- trigonal Ba3Hf2O9U (space group No. 164): r²SCAN+U spontaneous magnetization 0.10 T
- triclinic CoIrO6Sr2 (space group No. 2): r²SCAN+U C11 207 GPa, C12 127 GPa, C13 96.8 GPa, C22 207 GPa, C23 105 GPa, C33 250 GPa
- CaZnAsF (space group P4/nmm): r²SCAN shear modulus 34.4 GPa, Young's modulus 87.8 GPa, Poisson ratio 0.28, density 4.78 g/cc, incompressibility K 65.2 GPa, universal anisotropy index A^U 0.71
- cubic perovskite AuCl3Cs: r²SCAN+rVV10 plasma frequency 3.91 eV, Fermi velocity v_F (rms) 9.24 ×10⁵ m/s, ρ_0λ product 29.8 ×10⁻¹⁶ Ω m²
- tetragonal Ga3InRh4 (space group No. 139): r²SCAN Ga 4s electron count per atom (filled states) 1.0, gallium 4s band centre (filled states only, Fermi level at zero) -7.97 eV, Ga 4p electron count per atom (filled states) 2.0, gallium 4p band centre (filled states only, Fermi level at zero) -4.58 eV
- rhombohedral lead fluosilicate (space group No. 166): r²SCAN conduction-band effective mass parallel to the ab plane 0.80 m0, electron effective mass along [001] 0.95 m0
- monoclinic Bi2Rb3S6Sc (space group No. 12): r²SCAN+rVV10 electron effective mass along a 0.40 m0, m_e* along b 0.43 m0, effective mass of electrons along the ab-plane normal 8.1 m0
- tetragonal Ba3Fe2O6 (space group No. 139): r²SCAN+U shear modulus 49.1 GPa, Young's modulus 127 GPa, Poisson ratio 0.30, density 5.98 g/cc, incompressibility K 105 GPa, universal anisotropy index A^U 1.1